Computed values

Task: estimate the r2SCAN on r2SCAN+rVV10 geometries result for a surface Ru atom (bonded to 9 Ru, and to Ru of the adsorbate; level with the adsorbate-free surface's top heavy atom; one of 2 alike) beside reacted RuCp2 (split into C10H9Ru (on Ru) and H (on Ru)) on pristine Ru(0001) (adsorbed at a surface density of 0.99 × 10¹⁴ per cm²) (remark: other products may be lower).
Answer: Bader atomic charge q(Ru) in the electronic ground state 0.02 e and QTAIM charge of Ru in the presence of the core hole, including the hole's charge -0.27 e